{"formula": "beta-BeO", "observed": "BeO (P63mc): refractive index 1.718 (powder, fired at 1700 C); BeO (bromellite, P63mc): size of the birefringence 0.015 (at 589 nm); BeO (wurtzite, P63mc): electronic permittivity 3", "xc": "r²SCAN+D3(BJ)", "lowest Γ-point phonon frequency excluding acoustic modes (imaginary reported as negative) [cm⁻¹]": 185.5, "mean electronic dielectric constant ε∞": 2.888, "long-wavelength refractive index n∞ averaged over polarisation directions": 1.699, "double refraction (ne − no)": -0.014}
{"formula": "HfPb2", "sg": "Cmcm", "xc": "r2SCAN", "remark": "without LO-TO splitting", "ω_max(Γ) [cm⁻¹]": 125}